DFT results

Calculations on Al4PdPt5Sr2 (Cmmm) with HSE06 yield a theoretical E_gap of 0.00 eV.

With HISS, we obtain for Mn6SnZn (Pm) a theoretical E_gap of 0.00 eV.